Calculated properties

## Mg2TeSe [R3m], (11-20) surface
HSE06, as a correction to r2SCAN+rVV10 results
IP (HSE06, most stable facet): 6.06 eV
depth of the HSE06 conduction band minimum below the vacuum level: 3.32 eV

## RbInO(3 1 -1) slab [C2/m, monoclinic]
HSE06, as a correction to r2SCAN+rVV10 results
remark: about 0.3 eV more on a face of like energy
IP (HSE06, most stable facet): 2.86 eV
depth of the HSE06 conduction band minimum below the vacuum level: 1.69 eV

## Cu2CdSnTeSe3(0 0 1) slab [Cm, monoclinic]
HSE06, as a correction to r2SCAN+rVV10 results
remark: from the mean of two faces 0.3 eV apart
IP (HSE06, most stable facet): 5.21 eV
depth of the HSE06 conduction band minimum below the vacuum level: 4.45 eV

## BaTeO3(0 0 1) slab [P2_1/m, monoclinic]
HSE06, as a correction to r2SCAN+rVV10 results
IP (HSE06, most stable facet): 5.66 eV
depth of the HSE06 conduction band minimum below the vacuum level: 1.88 eV

## chalcopyrite CuInS2(1 1 0) slab
HSE06, as a correction to r2SCAN+rVV10 results
IP (HSE06, most stable facet): 5.85 eV
depth of the HSE06 conduction band minimum below the vacuum level: 4.45 eV
experiment: CuInS2 (I-42d): ionisation energy = 5.05 eV; CuInS2 (chalcopyrite, I-42d): electron affinity = 4.04 eV

## PbGeS2(1 1 0) slab [Pmc2_1, orthorhombic]
HSE06, as a correction to r2SCAN+rVV10 results
IP (HSE06, most stable facet): 4.99 eV
depth of the HSE06 conduction band minimum below the vacuum level: 3.48 eV

## ordered As2Se0.75S2.25(0 1 -1) slab [P-1, triclinic]
HSE06, as a correction to r2SCAN+rVV10 results
IP (HSE06, most stable facet): 6.22 eV
depth of the HSE06 conduction band minimum below the vacuum level: 4.69 eV

## Li6Nb2O7(2 0 1) slab [C2/c, monoclinic]
HSE06, as a correction to r2SCAN results
remark: about 0.7 eV more on a face of like energy
IP (HSE06, most stable facet): 3.05 eV
depth of the HSE06 conduction band minimum below the vacuum level: 1.83 eV

## Cu2ZnSiTe2Se2(1 1 1) slab [P1, triclinic]
HSE06, as a correction to r2SCAN+rVV10 results
remark: from the mean of two faces 0.5 eV apart; a learned potential puts a cut that couldn't be used 0.12 J/m² lower
IP (HSE06, most stable facet): 5.98 eV
depth of the HSE06 conduction band minimum below the vacuum level: 4.08 eV

## ordered As2Te0.75S2.25(0 1 1) slab [P-1, triclinic]
HSE06, as a correction to r2SCAN+rVV10 results
IP (HSE06, most stable facet): 5.79 eV
depth of the HSE06 conduction band minimum below the vacuum level: 4.76 eV

## chalcopyrite CuGaSe2 [I-42d], (110) surface
HSE06, as a correction to r2SCAN+rVV10 results
IP (HSE06, most stable facet): 5.63 eV
depth of the HSE06 conduction band minimum below the vacuum level: 4.09 eV
experiment: CuGaSe2 (I-42d): electron affinity = 4 eV

## Li2PbGeS4(1 0 1) slab [I-42m, tetragonal]
HSE06, as a correction to r2SCAN+rVV10 results
IP (HSE06, most stable facet): 5.82 eV
depth of the HSE06 conduction band minimum below the vacuum level: 2.77 eV

## ZnInAsTe(11-20) slab [R3m, rhombohedral]
HSE06, as a correction to r2SCAN+rVV10 results
IP (HSE06, most stable facet): 5.39 eV
depth of the HSE06 conduction band minimum below the vacuum level: 4.25 eV

## 4H-SiC(11-20) slab [P6_3mc, hexagonal]
HSE06, as a correction to r2SCAN+rVV10 results
IP (HSE06, most stable facet): 6.43 eV
depth of the HSE06 conduction band minimum below the vacuum level: 3.29 eV
experiment: SiC (4H, P63mc): electron affinity = 3.2 eV; SiC (cubic, F-43m): ionisation energy = 7 eV (photoemission threshold)